First-principles data

[DFT (PBEsol)] tetragonal WSi2 (I4/mmm), C11b structure, [001] tension at a constant hydrostatic pressure of 4 GPa, other stress components relaxed, stress and strain relative to the hydrostatic state: σ_true (tension, ε = 1%) = 5.36 GPa, σ_true (tension, ε = 2.5%) = 12.4 GPa, σ_true (tension, ε = 5%) = 21.9 GPa, σ_true (tension, ε = 7.5%) = 29.2 GPa
[r2SCAN meta-GGA] GaAs (F-43m), ordered alloy with phosphorus at a site fraction x = 1/8 on the arsenic sublattice, electrically neutral F-43m cell of Ga8As7P, tensile test along [111], fully relaxed apart from the imposed strain: σ_true (tension, ε = 15%) = 13.4 GPa, σ_true (tension, ε = 17.5%) = 13.0 GPa
[r2SCAN meta-GGA] cubic Ge (Fd-3m), stretched along [211], otherwise unconstrained: σ_true (tension, ε = 1%) = 1.34 GPa, σ_true (tension, ε = 2.5%) = 3.28 GPa, σ_true (tension, ε = 5%) = 6.12 GPa, σ_true (tension, ε = 7.5%) = 8.68 GPa, σ_true (tension, ε = 10%) = 10.7 GPa, σ_true (tension, ε = 12.5%) = 12.3 GPa
[DFT (PBEsol)] cubic TiN (Fm-3m), stretched along [211], otherwise unconstrained: σ_true (tension, ε = 15%) = 43.0 GPa, σ_true (tension, ε = 16.2%) = 43.4 GPa, σ_true (tension, ε = 17.5%) = 43.0 GPa, σ_true (tension, ε = 18.8%) = 42.4 GPa, σ_true (tension, ε = 20%) = 41.2 GPa
[r2SCAN meta-GGA] tetragonal MoSi2 (I4/mmm), C11b crystal, one-dimensional strain along the normal to (001), laterally clamped: σ_true (tension, ε = 1.2%) = 6.13 GPa, σ_true (tension, ε = 3%) = 14.2 GPa, σ_true (tension, ε = 6%) = 24.5 GPa, σ_true (tension, ε = 9%) = 31.5 GPa
[DFT (PBEsol)] NiAl (Pm-3m), under a constant hydrostatic pressure of 4 GPa, in tension along [100], other stresses relaxed, stress and strain counted from the hydrostatic state: σ_true (tension, ε = 30%) = 21.0 GPa, σ_true (tension, ε = 32.5%) = 24.6 GPa, σ_true (tension, ε = 35%) = 28.1 GPa, σ_true (tension, ε = 37.5%) = 31.5 GPa
[DFT (PBEsol)] InP (F-43m), ordered alloy with scandium at a site fraction x = 1/8 on the indium sublattice, electrically neutral F-43m cell of In7ScP8, tensile test along [111], fully relaxed apart from the imposed strain: σ_true (tension, ε = 15%) = 11.7 GPa, σ_true (tension, ε = 17.5%) = 12.1 GPa, σ_true (tension, ε = 18.8%) = 12.0 GPa, σ_true (tension, ε = 20%) = 11.3 GPa
[RPBE] cubic RuAl (Pm-3m), stretched along [111], otherwise unconstrained (remark: past the first instability in r2SCAN): σ_true (tension, ε = 15%) = 20.8 GPa, σ_true (tension, ε = 17.5%) = 21.0 GPa, σ_true (tension, ε = 20%) = 20.6 GPa, σ_true (tension, ε = 22.5%) = 20.6 GPa, σ_true (tension, ε = 25%) = 20.7 GPa, σ_true (tension, ε = 27.5%) = 20.7 GPa
[DFT (PBEsol)] GaN (P63mc), ordered alloy with aluminum at a site fraction x = 1/2 on the gallium sublattice, wurtzite-type, uncharged GaAlN2 cell in space group P3m1 with full (0001) monolayers of Al, [0001] tensile loading with all other stresses relaxed to zero: σ_true (tension, ε = 15%) = 37.1 GPa, σ_true (tension, ε = 16.2%) = 36.6 GPa, σ_true (tension, ε = 17.5%) = 35.2 GPa
[r2SCAN meta-GGA] AlN (P63mc), wurtzite structure, in tension along [2-1-10], other stresses relaxed: σ_true (tension, ε = 15%) = 35.7 GPa, σ_true (tension, ε = 16.5%) = 36.7 GPa, σ_true (tension, ε = 17%) = 36.9 GPa, σ_true (tension, ε = 17.5%) = 37.0 GPa, σ_true (tension, ε = 17.8%) = 36.1 GPa
[DFT (PBEsol)] cubic AlAs (F-43m), stretched along [111], otherwise unconstrained: σ_true (tension, ε = 15%) = 14.1 GPa, σ_true (tension, ε = 17.5%) = 14.5 GPa, σ_true (tension, ε = 20%) = 14.3 GPa, σ_true (tension, ε = 22.5%) = 13.2 GPa
[DFT (PBEsol)] cubic Al (Fm-3m), stretched along [110], otherwise unconstrained: σ_true (tension, ε = 13.8%) = 4.98 GPa, σ_true (tension, ε = 15%) = 4.98 GPa, σ_true (tension, ε = 16.2%) = 4.91 GPa, σ_true (tension, ε = 17.5%) = 4.74 GPa